[r2SCAN+rVV10] unsupported (211) nanosheet comprising 5 cationic layers of antipolar Pbca-Hf0.5Zr0.5O2, indexed on a 10.0 × 5.2 × 5.1 Å cell, Hf and Zr in alternate planes, in-plane lattice relaxed, with areas as cut, bare (remark: not checked against measurements): ⟨q_Bader⟩ of cations in cation layer 1 (numbered from the higher-E_vac side) = 2.64 e, ⟨q_Bader⟩ of cations in cation layer 2 (numbered from the higher-E_vac side) = 2.67 e, ⟨q_Bader⟩ of cations in cation layer 3 (numbered from the higher-E_vac side) = 2.67 e, ⟨q_Bader⟩ of cations in cation layer 4 (numbered from the higher-E_vac side) = 2.67 e, ⟨q_Bader⟩ of cations in cation layer 5 (numbered from the higher-E_vac side) = 2.64 e
[r2SCAN+rVV10] free-standing rock-salt (Fm-3m) GaN(110) slab with 10 cation layers, 2×2 cell, with 3 H2O taken up on each face per 50 Å² cell (remark: not checked against measurements; the film's outer layers changed phase): layer-averaged cation Bader charge (cation layer 1 from the surface, mean of top and bottom) = 1.72 e, layer-averaged cation Bader charge (cation layer 2 from the surface, mean of top and bottom) = 1.67 e, layer-averaged cation Bader charge (cation layer 3 from the surface, mean of top and bottom) = 1.73 e, layer-averaged cation Bader charge (cation layer 4 from the surface, mean of top and bottom) = 1.73 e, layer-averaged cation Bader charge (cation layer 5 from the surface, mean of top and bottom) = 1.73 e
[r2SCAN+rVV10] Pca2_1 ZrO2 (001) slab in vacuum (2 cation layers), polar axis c, with 2 H2O taken up on each face per 27 Å² cell (remark: not checked against measurements; it may have no barrier to the lower form; only metastable): avg. cation Bader charge, cation layer no. 1 from positive polar face = 2.69 e, avg. cation Bader charge, cation layer no. 2 from positive polar face = 2.71 e
[r2SCAN+rVV10] isolated slab of 6 cation layers cleaved from bulk rutile GeO2 (P42/mnm) along the (101) plane, 2×1 cell, with 6 H2O taken up on each face per 46 Å² cell (remark: not checked against measurements): layer-averaged cation Bader charge (cation layer 1 from the surface, mean of top and bottom) = 2.59 e, layer-averaged cation Bader charge (cation layer 2 from the surface, mean of top and bottom) = 2.59 e, layer-averaged cation Bader charge (cation layer 3 from the surface, mean of top and bottom) = 2.59 e
[r2SCAN+rVV10] free-standing fluorite-type CeO2 (Fm-3m) nanosheet with (110) faces and 8 cation layers, with 2 NH3 taken up on each face per 42 Å² cell (remark: not checked against measurements): layer-averaged cation Bader charge (cation layer 1 from the surface, mean of top and bottom) = 2.33 e, layer-averaged cation Bader charge (cation layer 2 from the surface, mean of top and bottom) = 2.38 e, layer-averaged cation Bader charge (cation layer 3 from the surface, mean of top and bottom) = 2.38 e, layer-averaged cation Bader charge (cation layer 4 from the surface, mean of top and bottom) = 2.38 e